TaInS2 (P-6m2) (+2.4% uniaxial strain along [0001]) was studied in WC, where its density of states within about 0.2 eV of the Fermi level equals 0.356 states/eV per atom, its mean Fermi velocity equals 5.182 10⁵ m/s and its uniaxial stress, positive in tension equals 2.734 GPa.
Rb2VF4 (I4/mmm) (-1% biaxial strain in the (001) plane) was studied in LDA, where its largest spin moment on one atom equals 2.574 μB.
Within r2SCAN, Pt2Ag3 (Immm) is found to have a density of states within about 0.2 eV of the Fermi level of 0.396 states/eV per atom.
orthorhombic AlIn2BP4 (#38) was studied in TPSSh, where its calculated smallest direct gap equals 0.894 eV.
Within HISS+SOC, AlSiTe3 (P-31m) is found to have a calculated smallest direct gap of 1.829 eV.
Within PBEsol, tetragonal NbTl2FrSe4 (#121) is found to have an elastic constant C33 of 29.20 GPa, an elastic constant C44 of 2.42 GPa, a highest zone-centre vibration of the computed cell of 314.3 cm⁻¹ and a Poisson's ratio (Hill average) of 0.354.
tetragonal ScBa2AsS5O (#107) was studied in PBEsol, where its energy of formation equals -1.48 eV per atom.
tetragonal GeSi2 (#141) (uniaxial strain ε = -1% along [100]) was studied in PBEsol, where its lowest optical phonon at the zone centre (negative if imaginary) equals 92.16 cm⁻¹, its mean lattice thermal conductivity at 300 K equals 55.61 W/(m K), its lattice thermal conductivity across the c axis at 300 K equals 61.85 W/(m K) and its mean lattice thermal conductivity at 300 K with a single isotope of each element equals 63.63 W/(m K).
Within PBEsol, tetragonal Sn5C3Ge2 (#119) is found to have a density of states within about 0.2 eV of the Fermi level of 0.172 states/eV per atom.
monoclinic Mo2ReS4SeTe (#8) was studied in rVV10, where its density of states within about 0.4 eV of the Fermi level equals 0.599 states/eV per atom and its energy of mixing from Mo3S4SeTe and Re3S4SeTe in the Cm structure equals 21.67 meV/atom.
Within PET-MAD-S 1.6+D3(BJ) (machine-learned potential), orthorhombic TiAg2Fr2Te4 (#21) is found to have an energy of formation of -0.82 eV per atom.
Within PET-MAD-S 1.6+D3(BJ) (machine-learned potential), Cu2TeF6 (R-3) (remark: without LO-TO splitting) is found to have a top optical phonon of 423 cm⁻¹.
Within HSE06, monoclinic AlGaK2O4 (#10) is found to have a calculated smallest direct gap of 5.757 eV.
Within r2SCAN, monoclinic ZnSn2PbS4 (#8) (biaxially strained by -3% in the (100) plane) is found to have a calculated band gap of 1.01 eV.
cubic CdIr7 (#225) (in the Ir7In lattice) was studied in PBEsol, where its electron-phonon coupling constant λ equals 0.481 and its electrons' mean free path at 300 K equals 5.730 nm.
tetragonal Zn2SnCdTe4 (#82) (uniaxial strain ε = -0.75% along [001]) was studied in r2SCAN, where its energy relative to the unstrained cell equals 0.099 meV/atom and its uniaxial stress, positive in tension equals -0.122 GPa.